Simulation summary

hexagonal LiPd(10$\bar{1}$1) on top of tetragonal Sn(110) by r2SCAN+rVV10 -> separation work 1.86 J/m², d$_{min}$ (film–substrate) 2.58 angstrom, Φ(LiPd) − Φ(Sn) -0.856 eV
hexagonal Ta$_2$GaC(0001) on top of cubic BaTe(100) by r2SCAN+rVV10 -> d$_{min}$ (film–substrate) 2.85 angstrom, interfacial dipole 2.51 eV
Fm-3m LaSe(100) on Pnma GeS(100) by r2SCAN+rVV10 (remark: this method failed a lab check: work of separation) -> separation work 0.883 J/m²
bcc Li(111) on top of Cu3Au-type PaIr$_3$(111), coincidence cell 2 by r2SCAN+rVV10 -> separation work 2.36 J/m², d$_{min}$ (film–substrate) 2.55 angstrom, Φ(Li) − Φ(PaIr$_3$) -1.54 eV
titanium indium antimonide (Ti$_6$InSb) (space group Pm$\bar{3}$, No. 200) by r2SCAN -> ρ$_{calc}$ 5.96 g/cm3, energy above the convex hull of competing phases 0 meV per atom, cohesive energy 4.45 eV/atom, DOS(E$_F$) 0.67 per eV per atom
AgIn(SeO4)2 (space group C2/m) by TASK -> calculated E$_g$^dir − E$_g$ (TASK) 0.16 eV
ordered Zr$_{0.8}$Ti$_{0.2}$N (space group I4/m, No. 87) by r2SCAN -> modulus of rigidity (G) 159 GPa, Young's modulus 396 GPa
cubic K$_2$O(111) grown on cubic K$_2$PdCl$_6$(111) by r2SCAN+rVV10 with HSE06 band edges -> hole barrier from K$_2$O into K$_2$PdCl$_6$ 1.20 eV, electron barrier from K$_2$PdCl$_6$ into K$_2$O 2.28 eV
bilayer LaTe$_3$ by r2SCAN+rVV10 -> interfacial normal stiffness 46.3 GPa/nm, k$_s$ 12.3 GPa/nm, z$_{min}$(upper-layer nuclei) − z$_{max}$(lower-layer nuclei) 3.77 angstrom
face-centered cubic Ag(100) on top of orthorhombic Te$_2$SO$_7$(010) by r2SCAN+rVV10 (remark: this method failed a lab check: work of separation) -> separation work 0.198 J/m²
HfSi contact to Ge(110) by r2SCAN with HSE06 band edges -> n-type Schottky barrier 0.578 eV, p-type Schottky barrier 0.0742 eV
orthorhombic NiGe(001) on top of rhombohedral CaPdF$_6$(01$\bar{1}$2) by r2SCAN+rVV10 (remark: this method failed a lab check: work of separation) -> separation work 2.37 J/m²
YSi contact to AlAs(001) by r2SCAN with HSE06 band edges (remark: this method failed a lab check: a barrier's change between two contacts on one III–V crystal; this method failed a lab check: a barrier's change between two nitrides or other such compounds on Si or Ge) -> n-type Schottky barrier -0.0898 eV, p-type Schottky barrier 2.08 eV
tetragonal PbTiO$_3$(210) on top of cubic GeTe(100) by r2SCAN+rVV10 -> separation work 0.853 J/m², d$_{min}$ (film–substrate) 1.86 angstrom, interfacial dipole -0.918 eV
trigonal PtSe$_2$(0001) on top of rhombohedral LaCuO$_2$(01$\bar{1}$2) by r2SCAN+rVV10 -> d$_{min}$ (film–substrate) 2.96 angstrom, interfacial dipole 0.749 eV
fcc Ni(111) on top of foordite SnNb$_2$O$_6$(001) by r2SCAN+rVV10 -> d$_{min}$ (film–substrate) 1.95 angstrom, interfacial dipole -0.0280 eV
antifluorite Ir$_2$P(100) on top of cubic TiC(100) by r2SCAN+rVV10 -> separation work 4.04 J/m², d$_{min}$ (film–substrate) 2.10 angstrom, Φ(Ir$_2$P) − Φ(TiC) 0.509 eV
orthorhombic K$_2$PtS$_2$(011) with a hexagonal CrSb(10$\bar{1}$1) overlayer by r2SCAN+rVV10 with HSE06 band edges (remark: this method failed a lab check: a barrier's change between two metals on one substrate) -> n-type Schottky barrier 0.770 eV, p-type Schottky barrier 1.63 eV
trigonal CaMg$_2$Sb$_2$(0001) on top of monoclinic CuNbO$_3$(021) by r2SCAN+rVV10 -> separation work 1.04 J/m², d$_{min}$ (film–substrate) 2.03 angstrom, interfacial dipole -0.746 eV
monolayer BiOI stacked on monolayer InSe by r2SCAN+rVV10 -> interfacial binding energy (E$_b$) 11.3 meV/Å^2, separation between the two sheets 3.64 angstrom, interfacial dipole -0.110 eV
hexagonal NdGa$_2$(10$\bar{1}$1) on top of fcc Cu(110), coincidence cell 4 by r2SCAN+rVV10 -> separation work 2.46 J/m², d$_{min}$ (film–substrate) 2.33 angstrom, Φ(NdGa$_2$) − Φ(Cu) -0.596 eV
cubic antiperovskite K$_3$AuO(110) with an α-Al(111) overlayer by r2SCAN+rVV10 with HSE06 band edges (remark: this method failed a lab check: a barrier's change between two metals on one substrate) -> n-type Schottky barrier 0.850 eV, p-type Schottky barrier 0.558 eV
ZrRhGe (space group Pnma) by r2SCAN -> ρ$_{calc}$ 8.84 g/cm3, energy above the convex hull of competing phases -91 meV per atom, cohesive energy 6.01 eV/atom, DOS(E$_F$) 0.62 per eV per atom
niobium rhodium antimonide (NbRhSb) (space group F$\bar{4}$3m, No. 216) by r2SCAN+rVV10 -> r2SCAN+rVV10 work of adhesion to MgO(001) 0.88 J/m², interface energy γ$_{int}$ on MgO(001) from r²SCAN+rVV10 1.71 J/m², wetting ratio with the (001) surface of MgO calculated using r2SCAN with rVV10 nonlocal correlation 0.33
Ti-W compound TiW$_7$ (space group P4/mmm, No. 123) by r2SCAN -> minimal coincident interface area (MCIA) with AlN(0001) at 2% tolerance 134 Å², misfit strain for the best simple lattice match to AlN(0001) 14.9 %
Co3Rh on amorphous Al2O3 by r2SCAN (remark: a learned potential made the glass) -> work function Φ of the detached electrode 4.42 eV, rigid work of separation 1.60 J/m²
α-RbN3 (space group I4/mcm) by DD-r2SCANH with spin-orbit coupling -> calculated VBM–CBM gap 7.7 eV
monoclinic PbTi$_3$O$_7$(100) on top of cubic CsPbCl$_3$(110) by r2SCAN+rVV10 -> separation work 0.414 J/m², d$_{min}$ (film–substrate) 2.59 angstrom, interfacial dipole -0.528 eV
orthorhombic Rb$_2$PtS$_2$(001) with a cubic ZrN(100) overlayer by r2SCAN+rVV10 with HSE06 band edges (remark: this method failed a lab check: a barrier's change between two metals on one substrate) -> n-type Schottky barrier 0.401 eV, p-type Schottky barrier 2.01 eV
tetragonal ZnGeAs$_2$(101) on top of hexagonal MoS$_2$(0001) by r2SCAN+rVV10 -> separation work 0.219 J/m², d$_{min}$ (film–substrate) 2.88 angstrom, interfacial dipole -0.0673 eV
yttrium zirconium nitride (Y$_3$ZrN$_4$) (space group Cmmm, No. 65) by r2SCAN -> magnetic moment per atom 0.0 Bohr magnetons per atom
hexagonal Mg(0001) on top of α-B$_6$O(0001) by r2SCAN+rVV10 (remark: this method failed a lab check: work of separation) -> separation work 2.48 J/m²